First-principles data

## Ta(NMe2)5 adsorbed on bare NiAl(110), coverage 1.08 per nm², intact
vdW-DF2 results
remark: the same calculation in r2SCAN+rVV10 missed its lab check
adsorption energy (negative if bound): -0.86 eV

## SiH3(NMe2) adsorbed on bare Si(100), with buckled dimers (p(2×2)), coverage 0.85 per nm², intact
RPA+rSE@PBEsol//r²SCAN+rVV10 results
remark: not checked against measurements; at best metastable, as a reacted form is lower in r2SCAN+rVV10
adsorption energy (negative if bound): -1.75 eV

## C2F4 adsorbed on hydroxylated α-Al2O3(0001), with 15.3 bridging OH per nm², coverage 0.73 per nm², intact
ωB97M-V//r²SCAN+rVV10 results
remark: not checked against measurements
adsorption energy (negative if bound): -0.47 eV

## acetylacetone (enol) adsorbed on a free monolayer of WSe2, adsorbed as the whole molecule, 0.66 per square nanometre
RPBE-D3//r²SCAN+rVV10 results
remark: not checked against measurements
adsorption energy (negative if bound): -0.58 eV